Computed values

single-silanol α-cristobalite SiO2(101) (4.9 nm⁻²) dosed with 4.9 nm⁻² HCl, one impact of a neutral 25 eV Ar atom, 0° incidence, aim 0.1 Å from the highest Si atom, line of flight 1.42 Å from Cl at +2.3 Å and 0.07 Å from H at +0.8 Å relative to the top, T_slab = 0 K by r2SCAN molecular dynamics (remark: the total energy wasn't well conserved; one trajectory, not a mean) -> final kinetic energy of the remaining atoms after 506 fs 2.76 eV, final potential energy gain after 506 fs 3.73 eV, final energy loss to the surrounding solid through damping after 506 fs 13.74 eV
w-aluminum nitride, Zr_Al-N_i associate, charge -1, spin 1/2, about C1 symmetry, nucleus: N with 4 Al at 1.82 to 1.96 Å, 4.5 Å from the atom with the most spin by HSE06 (remark: this charge is never the stable one) -> Np↑ − Np↓ in the atom's PAW sphere 0.039 electrons
wurtzite gallium(III) nitride, B_Ga-Ga_i associate, charge +1, Cs symmetry, local vibrational mode: the highest of 2, mainly a stretch of N-B by PBEsol at r2SCAN's lattice -> harmonic vibrational wavenumber 1745 cm^-1
HfF4(100) with one added HfF4 unit, reaction Hf(C2H5)4* → Hf(C2H5)4(g) at the added Hf atom (originally bonded to 6 F), 1.52 nm² cell by rev-vdW-DF2//r2SCAN+rVV10 (remark: not checked against measurements) -> desorption energy (E_des) of the etch product 1.05 eV
bare NiSi(010), in the setting Pnma, whose b is the shortest axis, I atom (bonded to Ti, and to Si of the surface) of intact adsorbed TiI4, coverage 0.89 per nm² by r2SCAN on r2SCAN+rVV10 geometries (remark: the thin slab distorts; the surface is metastable, as it has a lower form; partly dissociated, with a bond stretched by over 18%; at best metastable, as a reacted form is lower) -> net Bader charge of the iodine atom in the ground state -0.41 e, q_Bader(I) with the core hole (hole charge included) -0.01 e, Bader electrons gained by the adsorbate upon core-hole creation (overestimates the charge transfer) 0.70
additional zinc atom in the amorphous Na2Si2O5 matrix, total charge +2, sample mean over the set of cells by r2SCAN (remark: a learned potential made the glass) -> Bader net charge qB of Zn at the initial site of the migration path 1.33 e, total spin moment at the initial state (IS) of the hop 0.0 μ_B, closest-atom distance from Zn at the starting site for migration 1.88 Å, host strain energy at the start of the migration path 3.50 eV
diamond cubic silicon (space group Fd-3m), Al_Si-Te_Si associate, net spin moment: 0 μB for charge +1, 1 μB for charge 0 by DD-r2SCAN (remark: depends on the cell's size; such values missed their lab check) -> full width at half maximum of the emission band at 0 K for electron capture at charge +1 0.05 eV, free-to-bound emission linewidth at 0 K (hole capture in charge state 0) 0.07 eV
amorphous In-Ga-Zn oxide (In:Ga:Zn = 1:2:1), O atom (bonded to 1 In and 2 Ga; 2.23 Å from the defect) at interstitial H (charge -1; as a hydroxyl; nearest metals Ga at 2.4 Å, Ga at 2.5 Å, In at 3.1 Å, Ga at 3.3 Å and Ga at 3.3 Å) by r2SCAN (remark: such values missed their lab check; a learned potential made the glass; metals trap two of the electrons, and in HSE06 such forms are almost never as stable as charge +1; includes a lasting rearrangement of the glass) -> ¹⁷O NMR quadrupolar coupling parameter C_Q 3.59 MHz, electric-field-gradient (EFG) asymmetry η 0.61
magnesium and silicon co-doped GaN, hexagonal BN-like polymorph with planarity enforced, 8.33% and 8.33% of cation sites respectively, εxx = εyy = 0% referred to the wurtzite phase's (0001) plane, one SQS realization, Ga40Mg4Si4N48 by r2SCAN (remark: not checked against measurements) -> energy relative to the wurtzite film 538.5 meV per formula unit
Ir(CH2CCH2)(CO)3(a) → Ir(CO)3(a) + CH2CCH2(a) on Ir(111) precovered with 6.2 × 10¹⁴ CH3C/cm², periodic surface cell of 1.61 square nanometres by rev-vdW-DF2 (remark: this method puts whole depositions too far uphill; an adsorbed state may be short-lived) -> ΔEr (each adsorbed species calculated separately) -0.67 eV
gas-phase protolysis Ru(Me-amd)2(CO)2 + HN(CH3)2 → Ru(N(CH3)2)(Me-amd)(CO)2 + HMe-amd, HMe-amd: N,N'-dimethylacetamidine, Me-amd: N,N'-dimethylacetamidinate by ωB97M-V//ωB97X-D3(BJ) (ωB97X-V for some structures) (remark: this method missed its lab check on transition metals' reaction enthalpies) -> enthalpy of reaction at 298 K 116.3 kJ mol⁻¹, molar Gibbs energy change on reaction at 100 °C and a pressure of 1 bar 108.5 kJ mol⁻¹, molar Gibbs energy change on reaction at 200 °C and a pressure of 1 bar 104.8 kJ mol⁻¹, molar Gibbs energy change on reaction at 300 °C and a pressure of 1 bar 100.9 kJ mol⁻¹, molar Gibbs energy change on reaction at 400 °C and a pressure of 1 bar 96.6 kJ mol⁻¹
amorphous In-Ga-Zn oxide (In:Ga:Zn = 2:1:2), Ga atom (with a share of the trapped electrons; neighbours O at 1.92, 1.94 and 2.01 Å; nearest metal Zn at 2.49 Å; 1.58 Å from the defect) at an O vacancy (charge 0; the missing O was bonded to 2 In, 1 Ga and 1 Zn; nearest metals Zn at 1.5 Å, Ga at 1.6 Å, In at 2.7 Å, In at 2.7 Å and Zn at 3.2 Å) by r2SCAN (remark: such values missed their lab check; a learned potential made the glass) -> NQCC C_Q for Ga-71 -14.8 MHz, electric-field-gradient (EFG) asymmetry η 0.60
Al(CH3)3* → Al(CH3)2* + CH3* on Ta-precovered, Al-terminated Al3Ta(110) (17.9 Ta/nm²), periodic surface cell of 1.4 square nanometres by harmonic transition-state theory on r2SCAN+rVV10//rev-vdW-DF2 (remark: the same calculation in rev-vdW-DF2 missed its lab check on clean surfaces' barriers; an adsorbed state may be short-lived; it may split as it lands; no saddle, as the path falls straight to the products) -> log₁₀ of the forward rate constant kf (s⁻¹) at 200 °C 10.6, log₁₀ of the forward rate constant kf (s⁻¹) at 300 °C 11.0, log₁₀ of the forward rate constant kf (s⁻¹) at 400 °C 11.3
porous organosilicate glass (SiCOH) with a CH3:Si ratio of 2:3 (Si27C18O45H54 model), reaction Si-CH3 + H2S → Si-SH + CH4 of one molecule with one Si-CH3 bond, at one 1.84 Å bond picked as typical, with the attacked Si bonded to O at 1.62, O at 1.62, O at 1.64 and C at 1.84 Å, and the leaving C to H at 1.09, H at 1.09, H at 1.09 and Si at 1.84 Å at angles of 111°, 111° and 111° to the bond by r2SCAN+rVV10 (remark: not checked against measurements; the glass is a bond-switching model) -> encounter complex energy relative to the infinitely separated molecule and glass -0.34 eV
otherwise H-covered Al0.5Ga0.5N(0001) surface, reaction NH2* + H* → NH3(g) (recombinative desorption) at two neighbouring top atoms (Ga-NH2 and Ga-H), three in four outer atoms covered by H, A = 1.02 nm² by transition-state theory on HSE06-D3(BJ)//r2SCAN+rVV10 (remark: r2SCAN+rVV10 missed its lab check on barriers; one random arrangement of the alloy; the products lie above the transition state; the surface rearranged as it relaxed) -> log10 of the forward rate constant in s⁻¹ from the reactant state at 700 °C 4.3, log10 of the forward rate constant in s⁻¹ from the reactant state at 900 °C 5.9, log10 of the forward rate constant in s⁻¹ from the reactant state at 1100 °C 7.1
oxygen vacancy near the a-SiO2/β-Ga2O3(010) interface, site in the amorphous SiO2 film, 3.1 Å off interface 1, CN = 2 (Si) by r2SCAN (remark: one site in one model; shallow levels aren't counted; a nearby site is lower; a lower state of another sort isn't counted) -> favoured charge state q at EF = E_VBM of β-Ga2O3 2 e, stable charge state q for EF at conduction-band minimum of β-Ga2O3 0.00 e
amorphous In-Ga-Zn oxide (In:Ga:Zn = 1:4:1), In atom (bonded to 5 O; to 6 O without the defect; 2.48 Å from the defect) at an O vacancy (charge 0; the missing O was bonded to 1 In and 3 Ga; nearest metals Ga at 1.5 Å, Ga at 2.0 Å, Ga at 2.4 Å, In at 2.5 Å and Ga at 3.2 Å) by r2SCAN (remark: such values missed their lab check, which had only other elements; a learned potential made the glass) -> nuclear quadrupole interaction constant C_Q(¹¹⁵In) 204 MHz, electric-field-gradient (EFG) asymmetry η 0.77
Ni(CH2CHCH2)2* + H* → Ni(CH2CHCH2)* + CH3CHCH2* on δ-Ni2Si(100) (Ni termination, b < a < c) by optB88-vdW//rev-vdW-DF2 (remark: this method puts whole depositions too far uphill) -> ΔEr (each adsorbed species calculated separately) -0.64 eV
Sc-V co-doped Pbcn HfO2 (6.25 cat.% Sc, 6.25 cat.% V), fully relaxed, single Hf28Sc2V2O64 SQS by HSE06 on r2SCAN+rVV10 geometries (remark: not checked against measurements) -> energy relative to the polar o-phase (Pca2_1) -35.4 meV per formula unit
wurtzite cadmium selenide (space group P6_3mc), Pt_Cd defect by DD-RSH-CAM (remark: spin-orbit coupling matters here, and is left out; less sure for a partly filled d or f shell) -> (+1/0) level relative to the valence band maximum 0.72 eV, donor ionization energy (+1/0) 1.39 eV, acceptor ionization energy (0/−1) 1.73 eV, (0/−1) level's depth below the conduction band minimum 0.37 eV
hydroxylated wurtzite ZnO(10-10), with 3.0 terminal OH, 3.0 bridging OH and 3.0 H2O per nm², reaction O-H* + MoO2Cl2 → O-MoO2Cl* + HCl (first ligand exchange), 1.34 nm² cell by transition-state theory on rev-vdW-DF2//r2SCAN+rVV10 (remark: r2SCAN+rVV10 missed its lab check on barriers; other bonds change too; the products lie above the transition state) -> log10 of the rate constant (s⁻¹) for reaction from the adsorbed state at 100 °C 7.1, log10 of the rate constant (s⁻¹) for reaction from the adsorbed state at 200 °C 8.5, log10 of the rate constant (s⁻¹) for reaction from the adsorbed state at 300 °C 9.3, log10 of the rate constant (s⁻¹) for reaction from the adsorbed state at 400 °C 9.9
B20 ruthenium monosilicide, Ag_i defect by DD-RSH-CAM -> nearest-neighbor Ag-Si distance (charge state 0) 2.19 Å, nearest-neighbor Ag-Si distance (charge state -1) 2.19 Å
bare TiN(100), band of the antisymmetric Si-C stretch of CH3 bonded to Si (mixed with the rock of CH3 bonded to Si; N-Si stretch of Si bonded to three C and N; the higher in wavenumber of 2 such; one mode per cell) at the reacting site after the step SiMe3Cl → SiMe3* + Cl*, 1.2 nm² cell by PBEsol (remark: such values missed their lab check in r2SCAN+rVV10; the product may have lower forms) -> ω_harm 713 cm^-1
Al2O3 on In0.5Ga0.5As(001) with cation termination, Ga dangling bond (backed by two As and one O) (charge +1; 0.8 Å into the In0.5Ga0.5As from the interface; nearest its centre are Ga at 0.0 Å, O at 1.8 Å and As at 2.4 Å) in a stack by PBEsol on HSE06 geometries (remark: atoms' shifts narrowly missed their lab check; one small model of the interface; the alloy is an ordered stand-in) -> defect-induced initial-state Ga 2p CLS of a single atom at 0.0 Å from the centre of the defect 1.15 eV, defect-induced initial-state O 1s CLS of a single atom at 1.8 Å from the centre of the defect 0.64 eV, defect-induced initial-state As 3d CLS of a single atom at 2.4 Å from the centre of the defect 0.46 eV, defect-induced initial-state As 3d CLS of a single atom at 2.5 Å from the centre of the defect 0.52 eV, defect-induced initial-state Al 2p CLS of a single atom at 3.3 Å from the centre of the defect 0.32 eV, defect-induced initial-state In 3d CLS of a single atom at 3.5 Å from the centre of the defect 0.27 eV
chlorine-doped ZnTe (F-43m) with a dopant concentration of 2.8×10²⁰ atoms/cm³ (1.56% of the tellurium replaced), periodic impurity array (q = 0), undoped r2SCAN+rVV10 latt. params., w/o SOC by r2SCAN (remark: not checked against measurements) -> conduction band energy at the L point with respect to the CBM in the pristine host 0.355 eV, doping-induced change in the conduction valley offset EL − Ec 0.182 eV
a Ge vacancy near the interface of HfO2 on Ge(001), 0.5 Å into the Ge from interface 1, the upper (001) face of Ge against HfO2, at a site bonded to 2 Ge + 2 O by TASK (remark: one site in one model; one charge is only metastable; includes a wider rearrangement of the stack; the same calculation in HSE06 missed its lab check) -> Et − Ev (0/-1), Ge 0.84 eV
HfSi2 (space group Cmcm), free-standing 2.43 nm thick (010) film, 16 atomic layers, both faces Si-terminated and cut 2.10 Å above the next Hf layer, 300 K, current along [001] by PBEsol on rescaled r2SCAN geometries (remark: not checked against measurements) -> ballistic electrical conductance per unit width with a rigid -0.2 eV shift of the Fermi level 16.5 G₀/nm, ballistic electrical conductance per unit width with a rigid -0.1 eV shift of the Fermi level 15.7 G₀/nm, ballistic electrical conductance per unit width with a rigid +0.1 eV shift of the Fermi level 12.9 G₀/nm, ballistic electrical conductance per unit width with a rigid +0.2 eV shift of the Fermi level 13.5 G₀/nm
additional rhenium atom in the amorphous Mo2C matrix, seeded in the largest open-volume sites and relaxed, site-averaged by PBEsol on r2SCAN geometries (remark: the same calculation in r2SCAN missed its lab check; a learned potential made the glass; other atoms move most in some hops; single hops understate the barrier to diffusion) -> Em of the easiest single hop 2.17 eV, E_sol at the saddle point of the easiest hop, referenced to bulk Re 3.37 eV
amorphous In-Ga-Zn oxide (In:Ga:Zn = 2:1:3), O atom (bonded to 2 Ga and 1 Zn; 3.01 Å from the defect) at an O vacancy (charge +2; the missing O was bonded to 2 In and 2 Zn; nearest metals In at 2.3 Å, In at 2.6 Å, Zn at 2.7 Å, Zn at 3.0 Å and Zn at 3.1 Å) by r2SCAN (remark: such values missed their lab check; a learned potential made the glass) -> ¹⁷O NMR quadrupolar coupling parameter C_Q 4.84 MHz, electric-field-gradient (EFG) asymmetry η 0.74
molybdenum phosphide (MoP) (space group P-6m2), Cd diffusion by exchange with a vacancy, on the Mo sublattice, in a pair with one Mo vacancy by RPBE on r2SCAN geometries (remark: the same calculation in r2SCAN missed its lab check; a structure wasn't relaxed in its final electronic state; a saddle isn't fully relaxed) -> activation energy of diffusion at a fixed vacancy concentration 3.44 eV
h-boron nitride, Mg_B-N_B associate, at the measured lattice, charge +2, spin 1/2, about C1 symmetry, nucleus: N with 3 B at 1.44 to 1.46 Å, 2.41 Å from the atom with the most spin by HSE06 -> ¹⁴N HFC principal value Aii (lowest in magnitude) 4.36 MHz, ¹⁴N A-tensor eigenvalue of intermediate magnitude 4.66 MHz, principal ¹⁴N hyperfine coupling constant of largest magnitude 13.0 MHz, core-polarization contribution to the ¹⁴N isotropic hyperfine coupling constant -2.66 MHz
breaking of the Hf-O bond in a cluster model of HfO2, HfF3-OHf(OH)3, on reaction with HF in the aqueous phase, extra explicit H2O: 3, etchant: 1 mol/L, path: alternative to lowest found, mechanism: metal binds incoming group first by ωB97M-V/C-PCM//B3LYP-D4 (remark: this method missed its lab check; the metal has fewer neighbors than in many solids, so may react far more easily than its film; the metal may hold too few waters; ωB97M-V's barriers on metals are below measured ones; forms with a further bridge, which can be much lower, were left out) -> Gibbs free energy barrier at 25 °C (largest rise from the reactants or any preceding minimum) 73.0 kJ mol⁻¹